Simulation summary

TeBr4 (I-43m)
functional: HSE06
calculated direct gap E_g^dir: 3.33 eV

Y₂RuZn₃ (Cmcm)
functional: r2SCAN
total magnetic moment per atom: 0.0 Bohr magnetons per atom

Na₂PdH₄ (I4/mmm)
functional: PBE
elastic shear modulus: 11.2 GPa
elastic modulus: 29 GPa

TlGaTe2 (I4/mcm)
functional: HSE06
calculated direct gap E_g^dir: 0.92 eV

Ba₂CrNpO₆ (P4/mbm)
functional: r2SCAN
largest site-resolved magnetic moment: 2.42 μB
saturation magnetic polarisation J_s: 0.00 T
energy change from FM to the most stable non-FM ordering: -35 meV per magnetic atom

Li2AuCl3 (R-3m), compare: mixture
functional: RPBE
V_0 (RPBE): 22.55 Å3/atom
E_form (GGA-RPBE): -1.256 eV atom⁻¹

Cs₂TlYI₆ (Fm-3m)
functional: r2SCAN
V/N: 51 Å3/atom

TlMn₂CrO₆ (Cm)
functional: r2SCAN+rVV10
remark: the magnetic order is undecided
total magnetic moment per atom: 0.3 Bohr magnetons per atom

CsHg₅Cl₁₁ (C2/m)
functional: HSE06
calculated energy gap: 3.9 eV

TiS2 (Pnnm)
functional: PBE
ρ: 3.23 g/cc
cohesion energy: 4.99 eV atom⁻¹
D(E_F): 0.05 per eV per atom
measured: TiS2 (P-3m1): density = 3.22 g/cm³ (293 K), cohesive energy = 4.94 eV per atom (heats of formation)

TiMnPt (P2₁/m)
functional: r2SCAN
ρ: 10.65 g/cc
formation energy with respect to competing phases: 76 meV per atom
cohesion energy: 5.16 eV atom⁻¹
D(E_F): 0.55 per eV per atom

Li₂NdSi₂ (P4/mmm)
functional: PBE
V/N: 20 Å3/atom

corundum-type titanium(III) oxide
functional: r2SCAN
formation energy with respect to competing phases: -22 meV per atom
D(E_F): 0.21 per eV per atom

BeCN2 (Pna21)
functional: r2SCAN+rVV10
ρ: 3.33 g/cc
cohesion energy: 5.83 eV atom⁻¹

lead metasilicate (Pcca)
functional: r2SCAN
total magnetic moment per atom: 0.0 Bohr magnetons per atom

Mn₃Co₅B₂ (P4/mbm)
functional: r2SCAN
ρ: 7.80 g/cc
cohesion energy: 4.76 eV atom⁻¹
D(E_F): 0.56 per eV per atom